Simulation summary

compound	symmetry	functional	result
monoclinic Pd2Rh3B2	No. 12	DFT (r2SCAN)	avg. Bader charge (Rh) -0.11 e; avg. Bader charge (Pd) -0.06 e; avg. Bader charge (B) 0.23 e
TlGe3Br7	C2/m	r2SCAN+rVV10	avg. Bader charge (Tl) 0.74 e; avg. Bader charge (Ge) 1.01 e; avg. Bader charge (Br) -0.54 e
monoclinic Fe3Mn13O32	No. 12	r2SCAN+U	avg. Bader charge (Mn) 1.99 e; avg. Bader charge (Fe) 1.82 e; avg. Bader charge (O) -0.98 e
rhombohedral Pt3Se2	No. 155	DFT (r2SCAN)	avg. Bader charge (Pt) -0.05 e; avg. Bader charge (Se) 0.07 e
rhombohedral Al4Zr2C5	No. 166	DFT (r2SCAN)	avg. Bader charge (Zr) 2.03 e; avg. Bader charge (Al) 2.37 e; avg. Bader charge (C) -2.70 e
tetragonal Ir3RuY4	No. 139	DFT (r2SCAN)	avg. Bader charge (Y) 1.65 e; avg. Bader charge (Ru) -1.29 e; avg. Bader charge (Ir) -1.77 e
tetragonal Mg4Y3La	No. 123	DFT (r2SCAN)	avg. Bader charge (La) 0.55 e; avg. Bader charge (Y) 0.96 e; avg. Bader charge (Mg) -0.85 e
tetragonal BiPdSb	No. 129	r2SCAN+rVV10	avg. Bader charge (Pd) -0.51 e; avg. Bader charge (Bi) 0.28 e; avg. Bader charge (Sb) 0.23 e
orthorhombic Ag6LaSr5	No. 71	DFT (r2SCAN)	avg. Bader charge (Sr) 1.29 e; avg. Bader charge (La) 1.31 e; avg. Bader charge (Ag) -1.29 e
AuBr	P42/ncm	r2SCAN+rVV10	avg. Bader charge (Au) 0.21 e; avg. Bader charge (Br) -0.21 e
hexagonal AlCuMg14	No. 187	DFT (r2SCAN)	avg. Bader charge (Cu) -2.84 e; avg. Bader charge (Al) -3.60 e
monoclinic SeS2	No. 5	r2SCAN+rVV10	avg. Bader charge (Se) 0.24 e; avg. Bader charge (S) -0.12 e
rhombohedral AgPd2Ge4	No. 166	DFT (r2SCAN)	avg. Bader charge (Pd) -0.56 e; avg. Bader charge (Ag) -0.05 e; avg. Bader charge (Ge) 0.29 e
hexagonal AlAgCa	No. 187	DFT (r2SCAN)	avg. Bader charge (Ca) 1.37 e; avg. Bader charge (Ag) -1.45 e; avg. Bader charge (Al) 0.08 e
triclinic Au2BaGeSe3S	No. 1	r2SCAN+rVV10	avg. Bader charge (Ba) 1.54 e; avg. Bader charge (Au) -0.01 e; avg. Bader charge (Ge) 1.10 e; avg. Bader charge (Se) -0.61 e; avg. Bader charge (S) -0.78 e
hexagonal MoSi2	-	DFT (r2SCAN)	avg. Bader charge (Mo) 0.19 e; avg. Bader charge (Si) -0.09 e
Ti6Mo2Zn	C2/m	DFT (r2SCAN)	avg. Bader charge (Ti) 0.74 e; avg. Bader charge (Mo) -1.54 e; avg. Bader charge (Zn) -1.37 e
monoclinic Rh6RuCr3	No. 11	DFT (r2SCAN)	avg. Bader charge (Cr) 0.89 e; avg. Bader charge (Ru) 0.02 e; avg. Bader charge (Rh) -0.45 e
hexagonal Mg2Tb	No. 194	DFT (r2SCAN)	avg. Bader charge (Tb) 0.86 e
orthorhombic NpScCsS5	No. 63	r2SCAN+rVV10	avg. Bader charge (Cs) 0.82 e; avg. Bader charge (Sc) 1.88 e; avg. Bader charge (Np) 2.01 e; avg. Bader charge (S) -0.94 e
cubic Sc2LaO4	No. 227	DFT (r2SCAN)	avg. Bader charge (La) 1.91 e; avg. Bader charge (Sc) 1.97 e; avg. Bader charge (O) -1.46 e
monoclinic NaTeO2Cl	No. 11	DFT (r2SCAN)	avg. Bader charge (Na) 0.89 e; avg. Bader charge (Te) 2.36 e; avg. Bader charge (Cl) -0.77 e; avg. Bader charge (O) -1.24 e
tetragonal MoBa2O5	No. 107	DFT (r2SCAN)	avg. Bader charge (Ba) 1.62 e; avg. Bader charge (Mo) 2.68 e; avg. Bader charge (O) -1.18 e
rhombohedral Ni7Y3B2	No. 166	DFT (r2SCAN)	avg. Bader charge (Y) 1.54 e; avg. Bader charge (Ni) -0.56 e; avg. Bader charge (B) -0.36 e
tetragonal Al2PtPdBa	No. 129	DFT (r2SCAN)	avg. Bader charge (Ba) 1.24 e; avg. Bader charge (Pd) -1.58 e; avg. Bader charge (Pt) -2.77 e; avg. Bader charge (Al) 1.55 e
rhombohedral Ni15Fe2La2	No. 166	DFT (r2SCAN)	avg. Bader charge (La) 1.47 e; avg. Bader charge (Fe) 0.43 e; avg. Bader charge (Ni) -0.25 e
TcRu3	P63/mmc	DFT (r2SCAN)	avg. Bader charge (Tc) 0.37 e; avg. Bader charge (Ru) -0.12 e
GaCrV3Se8	R3m	DFT (r2SCAN)	avg. Bader charge (Ga) 1.08 e; avg. Bader charge (Cr) 1.24 e; avg. Bader charge (V) 1.39 e; avg. Bader charge (Se) -0.81 e
rhombohedral Al3Co8Cr4Ge	No. 166	DFT (r2SCAN)	avg. Bader charge (Cr) 0.67 e; avg. Bader charge (Co) -1.05 e; avg. Bader charge (Al) 1.95 e; avg. Bader charge (Ge) -0.12 e
triclinic Sn2Ga3In2	No. 2	DFT (r2SCAN)	avg. Bader charge (In) 0.22 e; avg. Bader charge (Ga) -0.15 e; avg. Bader charge (Sn) 0.01 e
monoclinic AlZn3Y3	No. 12	DFT (r2SCAN)	avg. Bader charge (Y) 1.51 e; avg. Bader charge (Zn) -1.51 e; avg. Bader charge (Al) -0.02 e
orthorhombic CuRh2Y2Si3	No. 38	DFT (r2SCAN)	avg. Bader charge (Y) 1.75 e; avg. Bader charge (Rh) -1.08 e; avg. Bader charge (Cu) -0.88 e; avg. Bader charge (Si) -0.16 e